Relaxed structures from a DFT study of these cases:
- C on O's site with added F near the interface of amorphous SiO2 on amorphous InGaZnO4
- C on O's site near the interface of amorphous SiO2 on amorphous InGaZnO4

They can include metastable forms and reference structures, such as a clean host or a free molecule. Learned potentials proposed many of the starting structures, and made any amorphous part.

A periodic cell (CGa20In20O149Si35Zn20, charge +6), relaxed in HSE06:
245
Lattice="11 0 0 0 11 0 0 0 26.3236" pbc="T T T"
Si 9.317 10.02 0.06
Zn 0.683 5.601 0.209
O 6.667 1.815 0.278
O 7.662 9.923 0.327
O 9.787 0.522 0.47
Zn 8.67 2.169 0.484
O 1.919 2.272 0.49
O 4.608 3.669 0.506
O 1.814 7.31 0.469
O 4.549 10.329 0.467
Ga 6.272 0.114 0.725
O 1.844 10.267 0.678
O 9.783 5.861 0.767
In 5.511 5.661 0.85
O 10.194 9.034 1.028
O 6.942 7.275 1.263
In 0.661 0.833 1.371
Ga 1.092 8.6 1.615
Zn 2.868 3.566 1.689
In 9.112 7.404 1.812
O 1.191 4.68 1.936
O 9.041 3.244 2.018
Zn 4.448 9.599 2.379
O 6.195 0.032 2.567
Ga 10.701 3.725 2.6
O 4.448 5.638 2.609
O 2.615 8.736 2.745
O 0.119 7.443 2.865
O 0.347 2.023 2.985
O 6.081 3.149 3.04
Zn 6.748 7.519 3.315
O 0.416 10.312 3.264
O 3.226 2.682 3.378
Zn 7.911 2.826 3.479
Zn 3.569 7.144 3.502
O 8.496 8.557 3.53
In 4.96 1.537 3.566
Zn 0.942 5.83 3.722
Zn 7.642 10.363 3.744
Ga 5.5 4.708 3.797
O 5.125 8.344 3.799
O 3.888 10.782 3.873
O 7.031 5.764 4.04
Ga 2.165 10.181 4.013
O 10.535 4.564 4.234
O 8.508 1.05 4.293
In 10.527 8.57 4.501
In 10.629 0.87 4.558
O 2.479 6.309 4.864
Ga 2.677 2.301 5.091
O 1.684 0.741 5.262
Zn 5.001 9.593 5.281
O 1.665 9.135 5.441
O 7.199 3.322 5.538
O 4.783 4.722 5.486
O 6.901 10.065 5.602
O 4.456 1.928 5.691
In 7.783 5.327 5.89
O 0.104 7.011 5.867
Zn 10.871 3.765 5.97
O 9.754 9.78 6.021
O 1.907 3.639 6.127
In 8.098 1.629 6.333
O 10.202 1.93 6.293
Ga 3.139 5.072 6.261
Ga 1.811 7.545 6.359
Ga 8.066 8.97 6.434
Ga 5.467 3.373 6.634
O 8.536 7.201 6.564
O 4.07 10.081 6.846
O 9.453 4.691 7.053
In 2.025 10.58 7.113
Ga 10.117 6.405 7.268
O 2.835 6.455 7.424
Ga 4.667 0.689 7.483
O 6.224 1.733 7.466
O 6.608 4.935 7.692
Zn 10.534 9.549 7.839
O 4.002 3.922 7.865
O 2.967 1.268 7.98
O 6.653 8.295 8.049
O 1.345 8.649 8.02
O 8.452 9.487 8.345
O 0.462 0.095 8.431
Zn 10.492 1.745 8.351
O 8.515 2.135 8.424
Ga 2.466 2.95 8.468
Ga 7.825 3.904 8.737
Zn 5.752 6.586 8.685
O 0.637 3.317 8.769
O 0.149 6.28 8.769
C 7.423 8.885 8.874
O 5.382 0.153 9.204
Ga 6.835 1.333 9.375
In 2.207 7.056 9.38
Ga 10.724 4.707 9.647
O 4.302 7.688 9.556
O 6.519 3.135 9.893
Zn 4.764 4.057 9.854
O 8.864 4.893 9.866
O 7.185 8.931 10.108
In 4.778 9.528 10.249
O 3.139 2.965 10.251
Zn 1.081 9.897 10.274
O 6.17 5.994 10.536
O 3.349 5.563 10.555
O 10.422 10.64 10.829
O 7.614 0.649 10.881
O 2.936 10.307 10.952
O 1.382 8.081 11.068
O 0.44 5.014 11.307
Ga 7.87 5.726 11.29
In 3.191 1.284 11.417
Ga 4.638 6.63 11.428
O 9.581 2.582 11.497
Zn 2.231 4.224 11.521
In 8.623 9.92 11.487
O 8.911 7.144 11.754
Ga 10.607 1.13 11.994
O 5.314 1.897 12.042
In 7.52 2.431 12.003
O 1.282 1.876 12.098
O 4.736 8.453 12.14
In 0.113 6.914 12.346
Zn 10.387 3.913 12.647
O 7.394 4.457 12.557
In 2.665 8.922 12.999
O 4.5 5.689 13.106
O 7.579 9.443 13.166
O 9.796 0.015 13.314
O 2.144 6.87 13.402
O 3.411 1.04 13.507
O 2.369 4.202 13.478
Si 4.998 1.397 13.585
Zn 8.482 7.729 13.646
O 10.348 8.422 13.591
O 10.155 5.539 13.678
Ga 5.733 9.077 13.726
O 1.261 10.201 13.716
O 5.81 0.013 13.823
Si 3.049 5.621 13.947
O 8.118 2.005 14.092
O 10.717 2.636 14.111
In 5.963 4.413 14.1
Si 10.739 9.903 14.111
In 1.799 2.221 14.233
Zn 7.716 0.111 14.355
O 6.555 7.529 14.415
O 5.317 2.591 14.572
O 4.04 9.087 14.65
Si 9.367 2.533 15.023
Si 9.746 5.454 15.251
O 9.029 4.034 15.524
O 3.451 5.623 15.494
O 8.656 6.671 15.499
O 10.262 10.033 15.656
O 6.432 5.261 15.803
Si 7.007 6.727 15.777
O 0.07 5.657 16.109
O 9.668 1.534 16.243
O 1.958 2.063 16.18
Si 3.993 9.633 16.22
O 5.374 10.453 16.39
O 2.715 10.545 16.502
O 7.852 10.763 16.457
Si 9.482 10.994 16.698
O 4.361 3.663 16.979
Si 3.604 5.074 17.038
O 6.596 7.536 17.087
O 4.098 8.407 17.24
Si 2.418 0.978 17.253
Si 6.47 0.118 17.352
O 6.261 1.714 17.401
O 2.105 4.957 17.625
Si 0.588 5.506 17.633
Si 4.932 2.502 17.938
O 4.515 6.031 17.97
Si 5.213 7.476 17.958
O 3.768 1.389 18.057
O 9.895 10.709 18.203
O 1.267 0.781 18.349
O 0.545 6.987 18.276
O 10.585 4.511 18.412
O 6.504 10.476 18.826
Si 10.871 0.66 19.112
O 10.045 2.038 19.228
O 5.341 3.143 19.36
O 5.71 8.016 19.401
Si 10.326 3.55 19.681
Si 1.096 7.369 19.736
O 2.575 8.025 19.657
Si 5.837 9.54 19.974
O 4.305 9.918 20.332
O 3.112 4.135 20.354
O 0.129 8.422 20.482
O 0.152 0.038 20.561
O 0.644 3.483 20.605
Si 4.677 3.886 20.607
O 9.069 4.103 20.572
O 1.2 6.018 20.605
O 5.326 5.355 20.864
Si 3.301 8.784 20.889
Si 1.729 4.57 21.032
Si 0.589 9.713 21.35
O 6.626 9.63 21.373
O 2.158 9.567 21.72
O 4.037 7.632 21.801
O 4.852 2.968 21.932
Si 8.754 3.894 22.128
Si 5.012 6.375 22.069
O 7.433 3.034 22.413
O 1.904 4.634 22.642
O 6.438 6.944 22.563
O 6.019 0.799 22.805
O 10.059 3.243 22.821
O 8.878 8.005 22.799
O 10.849 9.752 22.775
Si 6.725 10.354 22.823
Si 6.021 2.396 22.867
O 8.557 5.326 22.958
O 8.323 10.6 23.022
Si 7.897 6.8 23.165
O 4.387 5.45 23.282
Si 9.399 9.453 23.325
Si 2.958 4.894 23.8
O 6.144 9.523 24.096
Si 10.564 3.231 24.34
O 5.693 2.83 24.409
O 0.712 2.098 24.535
O 2.96 3.502 24.671
O 2.495 6.136 24.78
O 7.74 6.813 24.817
O 10.96 4.699 24.941
O 9.562 9.418 24.943
O 2.982 0.732 25.054
O 3.003 8.957 25.09
Si 2.189 2.179 25.196
O 9.171 2.996 25.193
In 8.791 5.086 25.479
Si 2.985 7.418 25.635
In 6.465 8.26 25.613
Si 3.095 10.359 25.901
Si 5.884 3.138 25.955
O 4.563 7.203 26.104
O 6.892 4.425 26.193

A periodic cell (CGa20In20O149Si35Zn20, charge +4), relaxed in HSE06:
245
Lattice="11 0 0 0 11 0 0 0 26.3236" pbc="T T T"
Si 9.334 10.043 0.12
Zn 0.585 5.605 0.336
O 7.667 9.938 0.332
O 6.685 1.777 0.352
O 4.628 10.215 0.412
O 1.679 7.328 0.513
O 9.855 0.504 0.599
Zn 8.727 2.13 0.58
O 1.932 2.274 0.586
O 4.605 3.616 0.553
O 1.869 10.228 0.688
Ga 6.28 0.085 0.849
In 5.459 5.639 0.828
O 9.676 5.872 0.784
O 10.118 8.972 1.063
O 6.807 7.3 1.292
In 0.786 0.763 1.556
Zn 2.813 3.556 1.828
In 8.954 7.402 1.808
Ga 0.969 8.603 1.791
O 1.111 4.645 2.028
O 9.05 3.191 2.122
Zn 4.411 9.578 2.451
O 4.462 5.604 2.619
O 6.135 10.922 2.678
Ga 10.697 3.612 2.761
O 2.601 8.565 2.763
O 6.083 3.014 3.049
O 10.923 7.402 2.997
O 0.533 10.189 3.142
O 3.442 0.092 3.172
O 0.403 1.949 3.183
Zn 6.545 7.438 3.393
Zn 3.559 7.071 3.53
O 8.261 8.479 3.539
In 4.869 1.48 3.586
Zn 7.913 2.703 3.58
O 3.274 2.912 3.587
Ga 5.456 4.566 3.764
Zn 0.858 5.817 3.79
O 6.998 5.664 3.996
O 5.034 8.416 3.97
Ga 2.2 10.054 4.01
Zn 7.514 10.292 3.972
O 8.553 0.929 4.255
O 10.49 4.515 4.352
In 10.639 0.605 4.654
In 9.997 8.222 4.703
O 2.486 6.158 4.856
Ga 2.632 2.193 5.162
O 1.745 0.556 5.322
O 4.81 4.594 5.472
O 2.6 9.011 5.518
O 7.269 3.16 5.561
O 4.438 1.747 5.726
In 7.734 5.292 5.856
O 0.194 6.921 5.863
Zn 4.658 8.822 5.896
O 10.326 9.847 5.862
Zn 10.791 3.613 6.029
O 7.247 10.239 5.967
Ga 3.17 4.96 6.247
O 10.193 1.792 6.346
O 1.892 3.528 6.257
Ga 1.899 7.471 6.299
In 8.068 1.329 6.356
O 8.686 7.289 6.401
Ga 5.569 3.321 6.64
O 5.902 7.574 6.761
Ga 7.386 8.638 6.861
O 9.393 4.686 7.067
In 2.077 10.468 7.177
Ga 10.163 6.35 7.265
O 2.897 6.365 7.41
O 4.223 10.016 7.412
Ga 4.586 0.797 7.56
O 6.202 1.683 7.553
O 6.632 4.791 7.608
Zn 10.536 9.463 7.748
O 4.039 3.859 7.835
O 2.843 1.283 7.925
O 1.362 8.545 7.869
Zn 10.49 1.628 8.388
O 8.521 2.078 8.418
Ga 2.411 2.981 8.397
Zn 5.554 6.638 8.411
O 0.489 10.966 8.511
Ga 7.922 3.872 8.633
O 0.584 3.263 8.799
O 0.19 6.202 8.751
C 7.845 9.002 8.77
O 9.085 9.107 9.072
In 2.165 7.043 9.331
Ga 6.739 1.435 9.431
O 4.237 7.73 9.488
O 5.044 0.58 9.555
Ga 10.727 4.66 9.684
O 7.027 9.174 9.713
Zn 4.785 4.113 9.773
O 8.88 4.904 9.816
O 6.575 3.249 9.884
In 4.675 9.62 9.952
O 3.146 3.016 10.186
O 6.183 6.139 10.33
Zn 1.032 9.995 10.272
O 3.381 5.603 10.509
O 7.645 0.723 10.833
O 1.329 8.132 10.968
O 2.897 10.317 10.959
O 10.466 10.777 10.979
Ga 7.847 5.816 11.142
In 8.634 9.924 11.239
In 3.347 1.308 11.283
O 0.483 5.074 11.303
Ga 4.674 6.739 11.303
O 9.666 2.68 11.509
Zn 2.273 4.247 11.477
O 8.914 7.209 11.662
In 7.607 2.558 11.928
O 4.787 8.556 12.01
Ga 10.667 1.232 12.108
O 1.385 1.923 12.084
O 5.458 2.113 12.088
In 0.13 7.003 12.299
O 7.408 4.595 12.473
Zn 10.447 4.02 12.666
In 2.719 9.039 12.878
O 4.543 5.807 13.036
O 7.618 9.527 12.955
O 2.185 6.974 13.337
O 3.529 1.075 13.389
O 2.429 4.289 13.428
O 9.851 0.138 13.467
Zn 8.487 7.822 13.533
Si 5.094 1.5 13.57
O 10.347 8.496 13.565
Ga 5.78 9.199 13.571
O 10.198 5.642 13.675
O 1.3 10.227 13.737
O 5.925 0.121 13.8
Si 3.094 5.724 13.875
O 8.156 2.136 14.044
In 5.967 4.454 13.988
In 1.914 2.273 14.142
O 10.785 2.706 14.09
Si 10.778 9.949 14.143
Zn 7.864 0.185 14.166
O 6.625 7.703 14.364
O 4.095 9.203 14.549
O 5.285 2.677 14.617
Si 9.42 2.6 14.987
Si 9.76 5.54 15.238
O 3.457 5.687 15.443
O 9.084 4.098 15.51
O 8.667 6.743 15.474
O 6.412 5.375 15.667
Si 7.019 6.827 15.693
O 10.317 10.029 15.706
O 2.026 2.132 16.096
O 0.06 5.73 16.138
Si 4.025 9.713 16.125
O 9.704 1.575 16.197
O 5.384 10.548 16.352
O 2.739 10.613 16.445
O 7.877 10.822 16.432
Si 9.501 0.038 16.672
O 4.396 3.739 16.985
Si 3.613 5.136 16.983
O 6.6 7.591 17.032
O 4.108 8.476 17.14
Si 2.44 1.047 17.186
Si 6.497 0.182 17.307
O 6.283 1.779 17.399
O 2.118 4.986 17.587
Si 0.603 5.538 17.642
Si 4.946 2.558 17.928
O 4.499 6.112 17.92
Si 5.21 7.55 17.884
O 3.771 1.454 18.026
O 9.892 10.785 18.195
O 1.257 0.878 18.26
O 0.584 7.01 18.305
O 10.61 4.555 18.461
O 6.499 10.534 18.788
Si 10.897 0.716 19.082
O 10.062 2.086 19.266
O 5.693 8.08 19.336
O 5.341 3.163 19.375
Si 10.332 3.595 19.731
O 2.61 8.064 19.667
Si 1.141 7.39 19.758
Si 5.849 9.589 19.936
O 3.108 4.099 20.393
O 4.326 9.961 20.354
O 0.232 0.059 20.506
O 0.157 8.434 20.494
Si 4.679 3.885 20.638
O 9.085 4.14 20.648
O 1.266 6.046 20.636
O 0.64 3.522 20.665
O 5.29 5.369 20.891
Si 3.33 8.817 20.908
Si 1.748 4.585 21.081
Si 0.61 9.742 21.34
O 6.664 9.652 21.324
O 2.175 9.589 21.733
O 4.061 7.662 21.816
O 4.885 2.979 21.967
Si 5.008 6.386 22.105
Si 8.769 3.915 22.209
O 7.449 3.045 22.475
O 6.459 6.931 22.548
O 1.915 4.645 22.686
O 10.835 9.795 22.743
O 6.031 0.789 22.79
Si 6.732 10.338 22.8
Si 6.037 2.383 22.912
O 10.07 3.26 22.901
O 8.895 8.011 22.906
O 8.322 10.603 23.023
O 8.552 5.341 23.062
O 4.372 5.48 23.33
Si 7.875 6.829 23.253
Si 9.416 9.487 23.369
Si 2.946 4.909 23.868
O 6.147 9.455 24.025
Si 10.566 3.219 24.432
O 5.704 2.77 24.464
O 0.731 2.105 24.615
O 2.957 3.511 24.73
O 2.445 6.141 24.823
O 7.643 6.838 24.886
O 10.94 4.691 25.026
O 9.631 9.536 24.971
O 3.014 0.744 25.133
O 2.967 8.941 25.101
Si 2.206 2.181 25.294
O 9.164 2.959 25.26
In 8.745 5.066 25.497
Si 2.877 7.425 25.707
In 6.331 8.319 25.67
Si 3.108 10.332 25.941
Si 5.889 3.083 26.02
O 6.87 4.398 26.217
O 4.464 7.189 26.159

A periodic cell (CGa20In20O149Si35Zn20, charge +4), relaxed in HSE06:
245
Lattice="11 0 0 0 11 0 0 0 26.3236" pbc="T T T"
O 6.834 4.429 0.041
O 7.437 9.83 0.178
Si 9.112 10.079 0.21
O 6.492 1.819 0.345
Zn 0.487 5.719 0.36
O 4.528 3.805 0.534
O 4.384 10.293 0.491
Ga 6.09 0.071 0.618
Zn 8.657 2.139 0.605
O 2.031 2.551 0.631
O 1.611 7.376 0.582
In 5.418 5.765 0.91
O 9.625 5.971 0.917
O 1.707 10.382 0.887
O 9.991 8.964 1.013
O 6.725 7.351 1.08
O 9.109 0.384 1.181
Ga 0.853 8.658 1.796
Zn 2.971 3.986 1.864
In 8.696 7.459 1.862
O 9.057 3.407 2.011
In 1.829 1.156 2.103
O 1.115 4.797 2.089
O 6.063 0.016 2.505
Zn 4.421 9.581 2.544
Ga 10.696 3.732 2.703
O 4.326 5.578 2.685
O 2.465 8.633 2.907
Zn 8.034 10.788 2.933
O 10.822 7.498 3
O 0.304 2.035 3.123
O 6.02 3.205 3.051
O 3.312 0.071 3.206
O 3.058 2.654 3.351
Zn 7.871 2.913 3.388
O 8.264 8.899 3.365
In 4.909 1.54 3.457
Zn 3.559 7.144 3.602
Zn 0.858 6.027 3.716
O 7.154 5.95 3.703
Ga 5.668 4.837 3.804
O 0.28 10.064 3.8
O 5.047 8.433 4.097
O 8.473 1.212 4.205
O 10.407 4.718 4.331
Zn 6.865 7.815 4.323
Ga 2.115 10.037 4.257
In 10.619 0.867 4.698
In 9.99 8.525 4.655
O 2.367 6.331 4.915
Ga 2.7 2.208 5.194
In 8.588 5.448 5.272
O 1.696 0.666 5.394
O 7.417 3.756 5.376
O 4.467 1.665 5.479
O 4.848 4.838 5.458
O 8.394 7.465 5.688
O 2.676 9.157 5.769
O 9.399 10.24 5.922
Zn 4.719 8.848 6.004
O 2.042 3.701 6.108
Zn 0.095 3.99 6.112
O 0.105 7.388 6.09
In 8.166 2.037 6.234
O 10.261 2.241 6.199
Ga 3.195 5.183 6.249
Ga 1.868 7.67 6.477
C 8.356 10.13 6.65
Ga 5.786 4.008 6.807
O 7.689 0.14 6.986
O 6.038 7.848 7.038
O 9.68 5.035 7.107
Ga 4.84 1.132 7.298
O 6.268 2.301 7.317
O 4.474 10.3 7.278
O 2.992 6.576 7.419
Ga 7.757 8.429 7.46
Ga 10.336 6.683 7.649
In 2.246 10.63 7.571
O 3.081 1.549 7.779
O 4.131 4.174 7.925
O 6.819 5.143 7.85
O 0.339 0.143 8.136
Zn 10.62 1.852 8.173
O 1.535 8.692 8.195
O 8.671 2.37 8.374
O 9.37 8.031 8.378
Ga 2.652 3.141 8.525
Zn 5.816 6.752 8.647
Zn 10.698 9.449 8.722
O 0.807 3.344 8.77
Ga 8.04 4.105 8.754
O 0.564 6.205 8.937
In 5.07 9.646 9.225
O 5.502 0.734 9.251
Ga 7.193 1.474 9.33
O 7.062 8.955 9.276
In 2.402 7.18 9.481
Ga 10.95 4.673 9.746
O 4.438 7.759 9.661
Zn 5.027 4.253 9.875
O 6.797 3.247 9.973
O 9.101 4.955 9.962
O 3.162 10.472 9.957
O 3.399 3.005 10.28
O 3.473 5.642 10.59
O 6.239 6.008 10.582
O 10.345 10.042 10.597
O 8.073 0.592 10.711
In 3.977 1.127 10.876
In 8.354 9.333 10.851
Zn 1.486 10.074 10.953
Ga 7.949 5.712 11.311
O 9.842 2.501 11.43
O 0.666 4.916 11.399
O 1.633 8.151 11.402
Ga 4.724 6.732 11.477
Ga 10.342 0.723 11.575
Zn 2.55 4.239 11.569
O 8.954 7.191 11.691
O 1.193 0.838 11.797
In 7.784 2.496 11.908
O 5.758 1.732 12.026
In 0.213 6.802 12.383
O 4.614 8.344 12.388
O 7.493 4.464 12.591
Zn 10.795 3.704 12.713
O 7.476 9.313 12.732
O 3.646 0.815 12.98
O 4.503 5.551 13.131
O 9.869 10.797 13.197
In 2.71 8.563 13.371
Si 5.152 1.257 13.491
O 2.421 3.96 13.451
O 10.224 5.378 13.616
O 2.084 6.602 13.595
Zn 8.511 7.8 13.589
O 10.428 8.232 13.691
Ga 5.737 9.034 13.734
Zn 7.903 10.983 13.73
In 1.762 1.287 13.876
O 8.26 1.884 13.943
Si 3.065 5.349 13.997
O 1.312 10.041 13.975
O 5.936 10.908 13.958
O 10.912 2.372 14.096
In 5.985 4.287 14.058
Si 10.718 9.75 14.136
O 5.255 2.482 14.482
O 6.77 7.713 14.585
O 4.093 9.026 14.846
Si 9.502 2.353 14.924
Si 9.818 5.302 15.189
O 9.141 3.853 15.414
O 3.483 5.474 15.539
O 8.743 6.503 15.489
O 10.078 9.887 15.611
O 6.423 5.266 15.695
O 2.333 1.623 15.753
Si 7.126 6.67 15.812
O 0.117 5.492 16.101
O 9.67 1.387 16.188
Si 4.041 9.522 16.417
O 5.293 10.505 16.538
O 7.805 10.67 16.66
Si 9.403 10.88 16.704
O 2.674 10.257 16.808
O 4.375 3.572 17.021
Si 2.465 0.856 17.142
Si 3.639 4.989 17.089
O 6.764 7.315 17.233
O 4.279 8.269 17.364
Si 6.455 0.091 17.468
O 6.263 1.69 17.568
Si 0.591 5.401 17.642
O 2.135 4.926 17.691
Si 4.889 2.433 18.027
O 4.592 5.899 18.041
O 1.165 1.042 18.069
O 3.711 1.333 18.074
Si 5.364 7.312 18.071
O 9.992 10.616 18.161
O 0.447 6.888 18.277
O 10.62 4.38 18.434
O 6.425 10.428 18.939
Si 10.928 0.651 18.998
O 10.008 1.946 19.283
O 5.203 3.107 19.462
O 5.788 7.914 19.518
Si 10.316 3.456 19.724
O 2.439 7.911 19.691
Si 0.938 7.306 19.751
Si 5.757 9.466 20.041
O 4.189 9.783 20.301
O 3.041 4.258 20.442
O 0.405 10.994 20.378
O 10.99 8.4 20.474
O 9.046 4.013 20.58
O 0.617 3.41 20.687
Si 4.589 3.916 20.691
O 0.972 5.971 20.65
Si 3.183 8.68 20.906
O 5.323 5.343 20.968
Si 1.622 4.58 21.11
Si 0.515 9.696 21.309
O 6.482 9.66 21.46
O 3.959 7.577 21.82
O 2.045 9.424 21.779
O 4.738 3.026 22.033
Si 8.699 3.967 22.146
Si 4.98 6.38 22.152
O 7.345 3.154 22.471
O 6.383 7.026 22.634
O 1.806 4.708 22.709
O 10.671 9.934 22.655
O 8.561 5.486 22.754
O 5.902 0.891 22.854
Si 5.945 2.488 22.944
O 9.963 3.329 22.938
Si 6.565 10.425 22.882
O 8.803 8.168 23.102
O 8.15 10.71 23.094
Si 7.87 6.862 23.215
O 4.305 5.514 23.383
Si 9.32 9.681 23.445
Si 2.857 4.968 23.878
O 5.922 9.597 24.116
O 5.649 2.936 24.483
Si 10.439 3.291 24.471
O 0.619 2.216 24.728
O 2.889 3.558 24.699
O 2.313 6.197 24.834
O 7.63 6.717 24.835
O 9.636 9.985 25.026
O 10.778 4.771 25.088
O 2.818 0.796 25.223
O 2.716 9.015 25.186
Si 2.116 2.289 25.348
O 9.053 2.976 25.299
In 6.264 8.217 25.523
In 8.675 5.091 25.694
Si 2.762 7.473 25.726
Si 5.807 3.189 26.047
Si 2.889 10.388 26.035
O 4.338 7.237 26.142

A periodic cell (CGa20In20O149Si35Zn20, charge +3, net moment 1 μB), relaxed in HSE06:
245
Lattice="11 0 0 0 11 0 0 0 26.3236" pbc="T T T"
Si 9.332 10.093 0.11
Zn 0.579 5.663 0.343
O 7.668 9.977 0.322
O 6.696 1.816 0.362
O 4.63 10.244 0.381
O 1.671 7.378 0.491
O 9.853 0.55 0.603
Zn 8.726 2.176 0.633
O 1.966 2.331 0.599
O 4.607 3.642 0.556
O 1.872 10.278 0.656
Ga 6.274 0.12 0.838
O 9.669 5.894 0.8
In 5.439 5.666 0.86
O 10.125 9.002 1.02
O 6.795 7.314 1.259
In 0.807 0.826 1.548
In 8.945 7.451 1.784
Ga 0.961 8.675 1.78
Zn 2.805 3.633 1.869
O 1.088 4.714 2.047
O 8.996 3.249 2.179
Zn 4.385 9.598 2.433
O 4.394 5.573 2.629
O 6.103 10.97 2.651
Ga 10.64 3.729 2.794
O 2.559 8.598 2.779
O 10.923 7.458 2.982
O 0.359 2.056 3.135
O 6.053 3.032 3.09
O 0.539 10.281 3.08
O 3.421 0.11 3.164
Zn 6.577 7.472 3.433
Zn 3.536 7.095 3.542
O 8.265 8.536 3.454
In 4.837 1.495 3.602
Zn 7.865 2.692 3.624
O 3.244 2.936 3.602
Ga 5.455 4.603 3.794
Zn 0.879 5.912 3.773
O 4.996 8.389 3.877
O 6.99 5.677 3.988
Ga 2.165 10.098 4.022
Zn 7.449 10.309 3.964
O 8.466 0.943 4.35
O 10.447 4.68 4.376
In 10.605 0.759 4.601
In 9.992 8.254 4.68
O 2.439 6.251 4.894
Ga 2.62 2.254 5.19
O 1.706 0.636 5.301
O 4.796 4.601 5.498
O 7.307 3.235 5.606
O 2.598 9.12 5.569
O 4.408 1.76 5.731
O 6.715 9.922 5.72
O 10.306 9.982 5.681
In 7.939 5.276 5.791
Zn 4.785 9.013 5.824
Zn 10.862 3.873 6.118
O 0.214 7.242 6.083
O 8.627 7.29 6.103
Ga 3.166 5.061 6.213
O 10.259 2.032 6.267
O 1.936 3.616 6.284
In 8.15 1.456 6.473
Ga 1.956 7.62 6.475
Ga 5.641 3.464 6.737
Ga 7.272 8.482 6.687
O 5.734 7.516 6.787
O 9.52 4.959 7.177
In 1.949 10.555 7.171
O 4.218 10.118 7.438
Ga 4.552 0.916 7.491
O 2.9 6.37 7.455
Ga 10.119 6.73 7.466
Zn 9.836 10.218 7.502
O 6.207 1.745 7.595
O 6.718 4.882 7.625
O 2.794 1.334 7.943
O 4.12 3.887 7.917
O 1.712 8.703 8.172
Zn 10.52 1.841 8.339
O 0.288 0.055 8.377
Ga 2.461 3.067 8.405
Zn 5.603 6.573 8.442
O 8.594 2.281 8.456
C 8.105 8.682 8.495
O 9.364 8.367 8.592
Ga 7.925 3.983 8.741
O 0.649 3.378 8.792
O 0.299 6.307 8.835
In 2.267 6.989 9.426
Ga 6.684 1.434 9.48
O 7.464 9.087 9.491
O 4.975 0.633 9.612
O 4.353 7.683 9.556
In 4.407 9.66 9.556
Ga 10.776 4.765 9.668
O 6.591 3.262 9.927
Zn 4.808 4.081 9.889
O 8.936 4.961 9.916
Zn 0.925 9.683 9.982
O 3.133 3.004 10.226
O 6.261 6.139 10.425
O 3.475 5.573 10.565
O 2.756 10.227 10.726
O 7.661 0.652 10.791
O 10.421 10.483 10.878
In 3.16 1.179 11.13
O 1.395 8.02 11.109
In 8.555 9.756 11.229
O 0.515 5.011 11.335
Ga 7.901 5.834 11.26
Ga 4.752 6.742 11.377
O 9.727 2.53 11.482
Zn 2.327 4.259 11.511
O 8.932 7.278 11.729
In 7.716 2.525 11.931
Ga 10.644 0.988 11.952
O 1.307 1.751 12.05
O 4.704 8.49 12.112
O 5.663 2.29 12.232
In 0.143 6.915 12.387
O 7.521 4.566 12.545
Zn 10.544 3.865 12.646
In 2.681 8.905 12.829
O 7.583 9.48 12.987
O 4.558 5.701 13.077
O 3.573 1.073 13.171
O 9.876 0.031 13.408
O 2.448 4.175 13.449
O 2.179 6.851 13.413
Si 5.111 1.486 13.544
Zn 8.499 7.834 13.636
Ga 5.716 9.158 13.602
O 10.194 5.514 13.664
O 10.394 8.401 13.687
O 1.337 10.17 13.739
O 5.899 0.085 13.777
In 5.965 4.268 13.944
Si 3.112 5.613 13.915
Zn 7.849 0.141 14.126
In 1.917 2.124 14.085
O 8.2 2.064 14.071
O 10.83 2.673 14.16
Si 10.814 9.892 14.154
O 6.596 7.685 14.414
O 4.046 9.173 14.581
O 5.159 2.57 14.71
Si 9.453 2.548 15.016
Si 9.746 5.456 15.221
O 8.639 6.654 15.439
O 3.442 5.601 15.488
O 9.073 4.03 15.55
O 6.379 5.272 15.602
Si 6.984 6.718 15.674
O 10.345 10.03 15.712
O 2.106 2.014 16.038
O 0.036 5.686 16.136
O 9.716 1.544 16.246
Si 4.021 9.643 16.152
O 5.376 10.5 16.36
O 7.883 10.776 16.434
O 2.726 10.504 16.541
Si 9.503 0.005 16.684
Si 3.591 5.069 17.023
O 4.374 3.678 17.051
O 6.62 7.423 17.066
Si 2.452 0.979 17.192
O 4.155 8.398 17.154
Si 6.5 0.131 17.302
O 6.283 1.724 17.427
O 2.086 4.933 17.617
Si 0.576 5.499 17.637
Si 5.229 7.456 17.905
Si 4.941 2.489 17.961
O 4.471 6.044 17.973
O 3.768 1.383 18.061
O 1.233 0.901 18.242
O 9.889 10.747 18.212
O 0.559 6.978 18.294
O 10.582 4.527 18.472
O 6.519 10.469 18.778
Si 10.89 0.699 19.079
O 10.043 2.058 19.295
O 5.341 3.09 19.414
O 5.715 8.018 19.351
O 2.595 8.036 19.641
Si 10.322 3.571 19.744
Si 1.125 7.365 19.739
Si 5.854 9.539 19.923
O 4.324 9.919 20.31
O 3.11 4.083 20.396
O 0.256 0.041 20.496
O 0.151 8.416 20.483
Si 4.678 3.853 20.649
O 1.254 6.027 20.623
O 0.636 3.504 20.673
O 9.081 4.122 20.666
O 5.306 5.334 20.889
Si 3.328 8.784 20.876
Si 1.746 4.572 21.076
O 6.645 9.636 21.322
Si 0.618 9.72 21.328
O 2.183 9.558 21.715
O 4.063 7.634 21.783
O 4.869 2.971 21.996
Si 5.023 6.372 22.087
Si 8.765 3.917 22.228
O 7.442 3.051 22.497
O 6.47 6.931 22.522
O 1.92 4.655 22.679
O 10.848 9.786 22.731
O 6.032 0.787 22.794
Si 6.737 10.336 22.787
Si 6.032 2.381 22.931
O 10.063 3.268 22.932
O 8.901 8.025 22.903
O 8.33 10.615 22.967
O 8.554 5.354 23.058
Si 7.878 6.843 23.246
O 4.384 5.489 23.324
Si 9.419 9.507 23.352
Si 2.947 4.944 23.86
O 6.177 9.45 24.018
O 5.7 2.768 24.479
Si 10.569 3.257 24.462
O 0.74 2.15 24.643
O 2.965 3.559 24.736
O 2.44 6.194 24.785
O 7.646 6.86 24.874
O 10.941 4.739 25.03
O 9.622 9.606 24.951
O 3.025 0.792 25.121
O 2.973 8.979 25.076
Si 2.224 2.23 25.308
O 9.178 2.998 25.305
In 8.734 5.1 25.512
Si 2.872 7.465 25.691
In 6.326 8.334 25.683
Si 3.114 10.371 25.919
Si 5.891 3.114 26.029
O 6.859 4.437 26.211
O 4.447 7.209 26.157
